DFT results

compound	symmetry	measured	theory	result
B1 Ni3 Si2 Ti3	P-62m	-	the learned potential PET-OMATPES, at its own relaxed structure and not DFT's	volume in a learned potential, at its own relaxed structure 12.12 Å³ per atom; formation energy in a learned potential, at its own relaxed structures -0.694 eV per atom; energy above rivals in a learned potential, at its own relaxed structures 137 meV per atom
KLiBeF4	P63	-	r2SCAN	bulk modulus 38 GPa
GeSiP2	R3m	-	r2SCAN	density 3.04 g/cm³; energy above competing phases 29 meV/atom
Al1 Cu1 S4 Sn1	I-4	-	r2SCAN	magnetic moment 0.0 μB per atom
YPt	Pm-3m	YPt (phase not stated): formation enthalpy -208 kJ/mol, or -1.078 eV/atom (298 K, high temperature calorimetry)	r2SCAN	formation energy -1.3 eV per atom
Hg2 Mn1 Rb2 S4	C2/c	-	r2SCAN	density 5.15 g/cm³; energy above competing phases 9 meV/atom; cohesive energy 2.84 eV/atom
Cr3 S5 Tl1	C2/m	-	r2SCAN	formation energy -1.0 eV per atom
rock-salt SnTe	-	band gap 0.3 eV (NaCl type)	HSE06	calculated least direct gap 0.17 eV